{"formula": "amorphous InGaZnO4 generated with a cooling rate of 3 K/ps", "case": "O atom (bonded to 2 Ga and 1 Zn at 1.86 to 1.98 Å), pristine, quenched model 4", "xc": "HSE06 on r2SCAN geometries", "remark": "such values missed their lab check; a learned potential made the glass", "quadrupole coupling C_Q of ¹⁷O [MHz]": 5.26}